InGa2AlP2As2 (Fmm2)
functional: vdW-DF2
energy of mixing ΔE_mix (reference states: Ga3AlP2As2 and In3AlP2As2, both in space group Fmm2): 8.372 meV per atom